[r²SCAN] AlBBi₄In₄P₂ in No. 21, superlattice, 1/1 stacking: mean distance from B to its 4 nearest neighbours = 2.428 Å